low quartz (SiO₂), Al–Na complex (Al_Si–Naᵢ), q = 0, point group C1 by HSE06 at r²SCAN's lattice -> average distance between the defect Al atom and 4 neighboring O atoms 1.734 Å